Calculated properties

the reaction Al(Me-amd)(CH3)* → Al(CH3)* + Me-amd* on Ru(10-15) (Me-amd: N,N'-dimethylacetamidinate) was studied in harmonic transition-state theory on optB88-vdW//rev-vdW-DF2 (remark: the same calculation in rev-vdW-DF2 missed its lab check on barriers; no saddle, as the path falls straight to the products), where its log10 of the forward rate constant in s⁻¹ (200 °C) equals 12.3, its log10 of the forward rate constant in s⁻¹ (300 °C) equals 12.4, its log10 of the forward rate constant in s⁻¹ (400 °C) equals 12.5 and its log10 of the backward rate constant in s⁻¹ (300 °C, per site at unit coverages) equals 7.8.
the reaction C2* → 2 C* on Mo(110) precovered with 10.7 O per nm² (slab cell with a surface area of 1.12 nm²) was studied in harmonic transition-state theory on RPBE//rev-vdW-DF2 (remark: the layer rearranges into a higher form than its reference, and a lower one may exist; the layer has a lower arrangement that the search missed), where its log10 of the forward rate constant in s⁻¹ (200 °C) equals 4.7, its log10 of the forward rate constant in s⁻¹ (300 °C) equals 6.2 and its log10 of the forward rate constant in s⁻¹ (400 °C) equals 7.2.